Task: estimate the r2SCAN+rVV10 result for two-layer Mg3Si2O5(OH)4 (bulk space group 185).
Answer: z_min(upper-layer nuclei) − z_max(lower-layer nuclei) 2.116 Å